First-principles data

Ca2MgPd4Sb3 (P-4m2); r2SCAN; reflectivity (450 nm): 35 %; reflectivity (550 nm): 50 %; reflectivity (633 nm): 52 %; reflectivity (650 nm): 53 %
BaPu2F8 (P-1); r2SCAN; effective electron mass in the a direction: 14 m_e
Y₅Rh₂Te₂ (Cmce); r2SCAN+rVV10; distance between the nearest yttrium and rhodium atoms: 2.87 angstrom; distance between the nearest yttrium and tellurium atoms: 3.20 angstrom
Hf₂AuC (P6₃/mmc); r2SCAN; ε′(633 nm): -1.8; imaginary part of the relative permittivity at 633 nm: 14